vacuum-separated ZrO$_2$ (100) slab containing 4 cation planes and constructed from the non-centrosymmetric orthorhombic structure (space group Pca2_1), polar axis c, bare | r2SCAN+rVV10 (remark: not checked against measurements; it may have no barrier to the lower form; only metastable; the k-mesh can miss a band edge) | electron affinity χ referenced to the bulk CBM on the side with the higher vacuum level 3.67 eV | depth of the bulk conduction band minimum below vacuum on the lower-vacuum-level side 3.33 eV
cubic-derived (Fm-3m) HfO$_2$ (111) film with 5 layers of metal ions and vacuum on both sides, at -1.5% biaxial strain, bare, held to its symmetry | one-shot HSE06 on r2SCAN+rVV10 orbitals and geometries (remark: not checked against measurements; keeps its phase only while its symmetry is held; the k-mesh can miss a band edge) | bulk-referenced electron affinity (average of the two surfaces) 2.54 eV
free-standing ($\bar{1}$01) slab of monoclinic (P21/c) Hf$_{0.5}$Zr$_{0.5}$O$_2$ with 8 cation layers, Hf and Zr in alternate planes, with 2 × (O replaced by 2 F) on each face per 35 Å² cell | one-shot HSE06 on r2SCAN+rVV10 orbitals and geometries (remark: not checked against measurements; the k-mesh can miss a band edge) | bulk-referenced electron affinity (average of the two surfaces) 4.49 eV